We ran DFT (PBEsol) on Sc substituting for Y in YNiAl5 in P4/mmm (1 in 4) and found that its substitutional energy is -0.04 eV.
When a Te substitutional on I in Br5IZr2 in Amm2 (1 of 4 replaced) is calculated with HSE06+D3(BJ), the substitutional energy is 0.97 eV.
When a Zn substitutional on Al (next to 4 Sb) in Al2GaPSb2 in P3m1 (1 of 18 replaced) is calculated with SevenNet-0+D3(BJ) (machine-learned potential), the substitutional energy is 0.11 eV.
When a Sc substitutional on Sb (site 1 of 2) in trigonal GeSb4Te7 (1 of 12 replaced) is calculated with rVV10 (remark: doubtful), the substitutional energy is -2.41 eV.
When a Mn substitutional on Sn in 4H-S2Sn in P6_3mc (1 of 18 replaced) is calculated with hybrid DFT (HSE06) (remark: doubtful: it includes the strain energy of another functional's geometry), the substitutional energy is -0.05 eV.
We ran r2SCAN+rVV10 on an I substitutional on Se (next to 2 Bi and 1 Sb) in BiSbSe2Te in P-1 (1 of 12 replaced) and found that its substitutional energy is 0.27 eV.
We ran DFT (PBEsol) on a Zr substitutional on Ti in C2TiW in Pmm2 (1 of 8 replaced) and found that its substitutional energy is 0.30 eV.
When Ga substituting for Cd in CdHgZn2S4 in Pm (1 in 4) is calculated with r2SCAN+rVV10 (remark: doubtful: it includes the strain energy of another functional's geometry), the substitutional energy is 0.82 eV.
We ran DFT (r2SCAN) on In substituting for Bi (next to 1 Bi, 6 Ca and 1 Zn) in Ca2Zn2Bi3 in P-1 (1 in 12) and found that its substitutional energy is 0.62 eV.
When a Si substitutional on Fe in Fe3Ge in Pm-3m (1 of 24 replaced) is calculated with DFT (r2SCAN) (remark: doubtful: it includes the strain energy of another functional's geometry), the substitutional energy is 1.77 eV.
When a Se substitutional on C in CGaMo2 MAX phase in P6_3/mmc (1 of 8 replaced) is calculated with DFT (r2SCAN), the substitutional energy is 2.56 eV.
We ran r2SCAN+rVV10 on a W substitutional on vanadium (next to 3 Ge and 7 Si) in Ge3Mo2Si5V2 in Amm2 (1 of 6 replaced) and found that its substitutional energy is 0.30 eV.
We ran DFT (r2SCAN) on Cd substituting for Ga in ScZnGaO4 in Imma (1 in 4) and found that its substitutional energy is 3.95 eV.
We ran DFT (PBEsol) on a Sb substitutional on Sn in O6SnSr4 in R-3c (1 of 4 replaced) and found that its substitutional energy is 1.87 eV.
When V substituting for Nb in NbRhCu4 in F-43m (1 in 4) is calculated with DFT (PBEsol), the substitutional energy is 1.02 eV.
We ran r2SCAN+rVV10 on a Pb substitutional on Ag (site 3 of 4) in Ag2Pt3 in P1 (1 of 12 replaced) and found that its substitutional energy is -0.30 eV.
We ran DFT (r2SCAN) on a Pd substitutional on In in InNTi2 MAX phase (1 of 8 replaced) and found that its substitutional energy is -0.45 eV.
We ran DFT (PBEsol) on a Ga substitutional on Si in SiW2 in I4/mcm (1 of 8 replaced) and found that its substitutional energy is 1.31 eV.
We ran vdW-DF3-opt2 on a Te substitutional on Se in Ge2S3Se in Cm (1 of 6 replaced) (remark: doubtful: it includes the strain energy of another functional's geometry) and found that its substitutional energy is 0.48 eV.
When a Zr substitutional on Au in AuPd2 in I4/mmm (1 of 9 replaced) is calculated with DFT-LDA (remark: doubtful: it includes the strain energy of another functional's geometry), the substitutional energy is -3.80 eV.
When a Ba substitutional on Sr (next to 8 Ag and 4 Zn) in Ag3Sr2Zn in Fmmm (1 of 12 replaced) is calculated with DFT (PBEsol), the substitutional energy is 0.09 eV.
When a Ca substitutional on Mg (4-fold site) in Ag4Mg6Y in P-6m2 (1 of 18 replaced) is calculated with MACE-MPA-0 (machine-learned potential), the substitutional energy is 0.22 eV.
We ran hybrid DFT (HSE06) on an O substitutional on P (site 3 of 3) in Al7N4P3 in Cm (1 of 6 replaced) (remark: doubtful: it includes the strain energy of another functional's geometry) and found that its substitutional energy is -3.18 eV.
We ran DFT (r2SCAN) on Mg substituting for Sc (next to 6 Cl) in Sc7BCl12 in R-3 (1 in 14) and found that its substitutional energy is 0.15 eV.
We ran DFT (r2SCAN) on Si substituting for N (next to 3 In and 3 Sc) in ScInN2 in C2/c (1 in 16) and found that its substitutional energy is 6.08 eV.
When a S substitutional on O in CsIrO4Rb2 in I-4m2 (1 of 16 replaced) is calculated with r2SCAN+rVV10, the substitutional energy is 2.00 eV.
We ran SOGGA on an As substitutional on N in GaN2Zr3 in P6_3/mmc (1 of 12 replaced) (remark: doubtful: it includes the strain energy of another functional's geometry) and found that its substitutional energy is 3.92 eV.
We ran DFT (r2SCAN) on a Mg substitutional on Al in AlMn in Pm-3m (1 of 16 replaced) and found that its substitutional energy is 0.72 eV.
When an Al substitutional on Si (next to 5 Ni and 4 Pt) in Ni3PtSi2 in P4mm (1 of 8 replaced) is calculated with optB86b-vdW (remark: doubtful: it includes the strain energy of another functional's geometry), the substitutional energy is -0.16 eV.
When a Pt substitutional on Co in Al5Co2Hf in I4/mmm (1 of 8 replaced) is calculated with r2SCAN+rVV10 (remark: doubtful: it includes the strain energy of another functional's geometry), the substitutional energy is -1.02 eV.
When a Se substitutional on Br in Ac2BrH2P in P-3m1 (1 of 4 replaced) is calculated with PET-MAD-S 1.6 (machine-learned potential), the substitutional energy is 0.00 eV.
We ran DFT (PBEsol) on an Au substitutional on Sn in Cu3Sn in P6_3/mmc (1 of 6 replaced) (remark: doubtful) and found that its substitutional energy is 0.01 eV.